Simulation summary

* L12 Fe₃Ni: PBEsol (remark: doubtful) ΔE_mix vs. Fm3̄m Fe and Fm3̄m Ni 7.627 meV atom⁻¹
* L10 FeNi (space group P4/mmm): MEAM (force field) (remark: doubtful: the cell and its end members may not have kept one structure) ΔE_mix vs. Fm3̄m Fe and Fm3̄m Ni -83.61 meV atom⁻¹